Task: estimate the HSE06 hybrid DFT result for a germanium–oxygen defect pair (Ge_Ga–O_i) in β-Ga2O3 (charge 0, spin 1/2, on the Ga site with 4 O at a mean 1.84 Å, about C1 symmetry, nucleus: Ge with 5 O at 1.79 to 1.88 Å, part of the defect, 1.88 Å from the atom with the most spin) (remark: this charge is never the stable one).
Answer: germanium-73 quadrupole coupling constant (QCC) -23.3 MHz, EFG asymmetry parameter η 0.24, net spin within the atom's Voronoi cell -0.002 electrons, spin-up minus spin-down s occupation in the atom's PAW sphere -0.003 electrons, local p-channel spin population (PAW-sphere projection) -0.003 electrons and integrated d spin density inside the atomic PAW sphere 0.003 electrons

Q: What does PW6B95-D3(BJ)//ωB97X-D3(BJ) give for the reactant complex of the gas-phase protolysis Si(CH3)3(N(CH3)2) + CH3C(O)OH → Si(CH3)2(N(CH3)2)(OC(CH3)(O)) + CH4 (multiplicity = 1) (remark: not checked against measurements)?
A: The ΔH(298 K) relative to separated reactants is -40.4 kJ/mol.

Task: estimate the r2SCAN meta-GGA result for polar orthorhombic (Pca21) HfO2 with Y on 6.25% of the cation sites and Nb on 6.25% of the cation sites (clamped to the polar phase's (001) plane at 0% biaxial strain, in its own lowest orientation, one quasi-random Hf28Y2Nb2O64 cell) (remark: not checked against measurements).
Answer: smallest pseudocubic lattice constant 5.043 Å, second-longest pseudocubic lattice parameter 5.072 Å and longest pseudocubic lattice constant 5.257 Å

Q: What does LAK on r²SCAN geometries give for an O atom (bonded to 3 Ga and 1 Zn; 2.61 Å from the defect) at an O vacancy holding one H (charge -1; as H on metal; the missing O was bonded to 3 Ga; nearest metals Ga at 1.7 Å, Ga at 1.8 Å, Ga at 2.2 Å, Zn at 2.9 Å and Ga at 3.1 Å) in amorphous ternary oxide containing gallium and zinc in a mole ratio of 2 to 1 (remark: such values missed their lab check; a learned potential made the glass; metals trap two of the electrons; the sign means little, as η is near 1)?
A: The ¹⁷O quadrupole coupling C_Q (eQV_zz/h) is -2.00 MHz.